{"compound": "klockmannite cupric selenide", "system": "-1% uniaxial strain along [0001]", "method": "PBEsol", "strain averaged over the two transverse directions [%]": 0.139}
{"compound": "tetragonal Rb₂CoZnF₆", "space_group": "P4/mmm", "method": "PBE+U", "unit-cell parameter a [Å]": 4.189, "c lattice constant [Å]": 8.371}
{"compound": "Ti4V3MoN4", "space_group": "Pmm2", "method": "PET-MAD-S 1.6 (machine-learned potential)", "formation enthalpy [eV per atom]": -1.18}
{"compound": "rhombohedral KGdSeTe", "space_group": "R3m", "system": "+2.25% biaxial strain in the (0001) plane, other dimensions held", "method": "PBE", "net magnetic moment μ [μB/atom]": 1.75}
{"compound": "zinc-blende GeC", "space_group": "F-43m", "system": "+1.2% uniaxial strain along [111]", "method": "PET-OMAD-S (machine-learned potential)", "strain energy per atom [meV atom⁻¹]": 2.146, "uniaxial normal stress (compression negative) [GPa]": 4.749}
{"compound": "cubic Cs₂CdPbBr₆", "space_group": "Fm3̄m", "system": "+1% biaxial strain in the (001) plane", "method": "PBE+D3(BJ)", "average electron effective mass [m₀]": 0.27}
{"compound": "trigonal MoHfP₂", "space_group": "P3̄m1", "system": "+3.6% uniaxial strain along [11-20], other dimensions held", "method": "LDA", "calculated E_gap [eV]": 0.00}
{"compound": "tetragonal MoGeSi", "space_group": "I4mm", "method": "r2SCAN", "elastic stiffness coefficient c44 [GPa]": 181.7}